Task: estimate the harmonic transition-state theory on rev-vdW-DF2 result for the decomposition of SiH3N(CH3)2* to SiH2N(CH3)2* + H* over silicon-terminated Mo3Si(110) with preadsorbed fluorine (14.8 atoms/nm²) (lateral cell area: 1.35 nm²) (remark: this method missed its lab check on clean surfaces' barriers; the surface itself rearranges; the layer rearranges into a lower form than its reference; an adsorbed state may be short-lived; it may split as it lands; counts from the reactant's rearranged layer; the top may be too high, as its layer is in a higher form than the reactant's; may include a further rebuilding of the surface; the saddle is mainly another motion than the bond's breaking; may be too fast, as any rise to the separated fragments isn't counted).
Answer: log10 of the forward rate constant in s⁻¹ (200 °C) 3.3, log10 of the forward rate constant in s⁻¹ (300 °C) 4.9 and log10 of the forward rate constant in s⁻¹ (400 °C) 6.0

Q: What does r2SCAN+rVV10 give for the ligand transfer F* + Al(C2H5)3 → C2H5* + AlF(C2H5)2, which hands C2H5 to a top Si atom (originally bonded to 3 O and 1 F) on amorphous SiO2 with 4.1 F per nm² (1.45 nm² cell) (remark: one patch of a glass that a learned potential made; the surface is metastable, as it has a lower form)?
A: The length of the new C-Si bond in the product is 1.83 Å.

Q: What does LDA on r2SCAN+rVV10 geometries give for a free-standing (011) slab of polar orthorhombic (Pca21) HfO2 with 8 cation layers (top and bottom surfaces each with 2 adsorbed H2O per 37 Å² cell, polar direction c) (remark: the same calculation in r2SCAN+rVV10 missed its lab check; includes the effect of the field from its faces' net charge; the bare film is only metastable)?
A: The energy change from the bare film (per H2O taken up, negative if favorable) is -1.996 eV.

Task: estimate the r2SCAN ΔSCF on r2SCAN+rVV10 geometries result for an F atom (in C5HF6O2; bonded to C; one of 6 alike) of reacted hexafluoroacetylacetone (enol) (split into C5HF6O2 (on Ti) and H (on O)) on clean (110) face of TiO2 in the rutile structure (areal coverage of 0.87 per square nanometer) (remark: not checked against measurements; other products may be lower).
Answer: core-level F 1s binding-energy shift (relative to F bonded to C in gaseous Hhfac, a mean over 6 such atoms) -0.85 eV, initial-state part of the F 1s shift (relative to F bonded to C in gaseous Hhfac, a mean over 6 such atoms) 0.27 eV and final-state (screening) part of the F 1s shift (relative to F bonded to C in gaseous Hhfac, a mean over 6 such atoms) -1.12 eV

Q: What does BEEF-vdW on rev-vdW-DF2 geometries give for an ordered monolayer of the phosphonic acid C10H6F17O3P (R-PO(OH)2 → RPO3H* + H*, R = 1H,1H,2H,2H-perfluorodecyl, H* on a surface anion) on bare monoclinic ZrO2(001) (remark: not checked against measurements; the surface may rebuild to a lower form; a small difference, which magnifies errors; at one density or more, protons moved, so the layer isn't quite the equation's product; at one density or more, includes a rearrangement of the surface)?
A: The reaction energy per added molecule (on going from 2.48 to 3.73 per nm², negative if favourable) is -3.1 eV.

Task: estimate the PBEsol result for polar orthorhombic (Pca21) Hf0.5Zr0.5O2 with C on 1.56% of the anion sites and compensating vacancies on 1.56% of the O sites (stress-free, one quasi-random Hf16Zr16CO62 cell, uniform polarization reversal with the polar and spacer layers swapping roles) (remark: not checked against measurements).
Answer: switching barrier 44.7 meV per formula unit, energy of the reversed state relative to the start, with the dopants left in place 16.4 meV per formula unit and spontaneous polarization (half the charge switched along c) 49.6 μC/cm²

Task: estimate the RPBE//rev-vdW-DF2 result for the reaction SiH2I2* → SiH2I* + I* on Si-terminated TaSi2(10-12) precovered with 7.9 CH3 per nm² (lateral cell area: 1.53 nm²) (remark: the layer has a lower arrangement that the search missed; the surface itself rearranges; a lower path, on which other bonds change too, may exist; the barrier may be too low, as DFT didn't follow the whole path).
Answer: energy of the transition state relative to the gas-phase reactant 2.94 eV

Q: What does r2SCAN molecular dynamics give for a recoiling In atom in InGaAs2 (CuAu-ordered zinc blende structure, bonded to 4 As, 144-atom cell at 0 K, kicked along [0.59 -0.24 1], 47° from pointing at a bonded neighbour, on a line that passes 1.1 Å from the As atom 4.7 Å ahead, one trajectory after a recoil of 13.1 eV)?
A: The kinetic energy of the struck atom (at 7.61 fs) is 12.58 eV, the kinetic energy of the struck atom (at 10.05 fs) is 12.24 eV, the kinetic energy of the struck atom (at 15.06 fs) is 11.34 eV, the kinetic energy of the struck atom (at 22.98 fs) is 9.82 eV, the kinetic energy of the struck atom (at 34.41 fs) is 8.44 eV and the kinetic energy of the struck atom (at 49.86 fs) is 6.99 eV.

Task: estimate the r2SCAN+rVV10//rev-vdW-DF2 result for Ti–ring bond cleavage in Ti(cyclo[CCHCHCHCHCH])(C6H6)* yielding Ti(C6H6)* and cyclo[CCHCHCHCHCH]* on an Si/Ti-terminated Ti5Si3(0001) slab (remark: the same calculation in rev-vdW-DF2 missed its lab check; run without spin, with rev-vdW-DF2's change with spin added; the program warned about an electronic state; a much lower path may exist).
Answer: activation barrier from the adsorbed reactant 1.55 eV

Q: What does r2SCAN on HSE06 geometries give for the Si_Hf–Al_Zr complex in ordered Hf0.5Zr0.5O2 (Pc) (polar orthorhombic phase, Hf and Zr in alternate (001) planes, charge 0, spin 1/2, about C1 symmetry, nucleus: O with 1 Si at 1.79 Å, 1 Zr at 2.50 Å and 1 Hf at 2.74 Å, with the most spin) (remark: a lower, rearranged state exists)?
A: The quadrupole coupling eQVzz/h of ¹⁷O is -10.2 MHz and the net spin on the atom (in its Voronoi cell) is 0.683 electrons.

Task: estimate the r2SCAN+rVV10 result for the ligand transfer O* + SiF4 → O-SiF3* + F*, which hands F to a top In atom (originally bonded to 5 O) on clean bixbyite In2O3(111) (A = 1.78 nm² per surface cell) (remark: the saddle covers only a later part of the step).
Answer: Bader charge of the reacting In atom at the transition state 1.98 e, Bader charge of the reacting O atom at the transition state -1.52 e, Bader charge of the reacting Si atom at the transition state 3.37 e and Bader charge of the reacting F atom at the transition state -0.79 e

Task: estimate the r2SCAN ΔSCF on r2SCAN+rVV10 geometries result for an N atom (in N2O; bonded to N, and to C of the surface) of reacted N2O (turned into CH3N2O (with CH3 from the slab, on Si)) on Si(111), with one CH3 on each top Si atom (coverage 0.87 per nm²) (remark: not checked against measurements; other products may be lower; less sure, as electrons probably drifted into a level that the hole pulls down).
Answer: core-level N 1s binding-energy shift (relative to N bonded to N in gaseous N2O) -5.13 eV and final-state (screening) part of the N 1s shift (relative to N bonded to N in gaseous N2O) -4.06 eV